First-principles data

Within r2SCAN+rVV10, a free-standing (-111) film of 8 cation layers cut from monoclinic (P21/c) ZrO2 (bare) (remark: not checked against measurements) is found to have a tensile surface stress along the 6.76 Å in-plane lattice vector (compression negative) of 3.67 N/m, an in-plane surface stress normal to the 6.76 Å lattice vector (positive = tensile) of 2.19 N/m and an absolute off-diagonal component of the surface stress tensor, with one axis along the 6.76 Å cell edge of 0.15 N/m.